{"formula": "Ga4Al2AsP5", "sg": "Cm", "xc": "PBEsol", "bulk modulus [GPa]": 83}
{"formula": "AcLaSe4Tl2", "sg": "P2/m, monoclinic", "xc": "PBEsol", "bulk modulus [GPa]": 39}
{"formula": "Al3VO4Cl4", "sg": "Fmm2", "xc": "HSE06+D3(BJ)", "bulk modulus [GPa]": 54}
{"formula": "Ge2MoRu3", "sg": "P4/mmm, tetragonal", "xc": "SG4", "bulk modulus [GPa]": 269}
{"formula": "Hg4Se2SnTe3", "sg": "Cm, monoclinic", "xc": "PBEsol", "bulk modulus [GPa]": 50}
{"formula": "C3NbTa5", "sg": "P3m1, trigonal", "xc": "MACE-MPA-0 (machine-learned potential)", "bulk modulus [GPa]": 286}
{"formula": "BrFISc", "sg": "R3m, rhombohedral", "xc": "rVV10", "bulk modulus [GPa]": 35}
{"formula": "CSi4Sn", "sg": "Imm2, orthorhombic", "xc": "PET-OMat-S (machine-learned potential)", "bulk modulus [GPa]": 92}
{"formula": "AgCdZr", "sg": "P63/mmc, hexagonal", "xc": "PBEsol", "bulk modulus [GPa]": 109}
{"formula": "Al2As4BIn", "sg": "Amm2, orthorhombic", "xc": "PBEsol", "bulk modulus [GPa]": 72}
{"formula": "ordered Ba0.5Sr0.5NiSi", "sg": "Imma, orthorhombic", "xc": "MACE-MPA-0 (machine-learned potential)", "remark": "doubtful: it relaxed to a cell whose proportions differ from the given one's by over 8%", "bulk modulus [GPa]": 21}
{"formula": "K3Lu3S5Se", "sg": "P31m, trigonal", "xc": "PBEsol", "bulk modulus [GPa]": 46}
{"formula": "Ag7Ir", "sg": "Fm-3m, cubic", "xc": "PET-OMat-S (machine-learned potential)", "bulk modulus [GPa]": 115}
{"formula": "AgGa3P2Se2", "sg": "P-4m2", "xc": "PBEsol", "bulk modulus [GPa]": 71}
{"formula": "PdCuAsO", "sg": "P4/nmm", "xc": "PBEsol", "bulk modulus [GPa]": 98}
{"formula": "Ca4GeS5", "sg": "I4, tetragonal", "xc": "PET-MAD-S 1.6 (machine-learned potential)", "bulk modulus [GPa]": 52}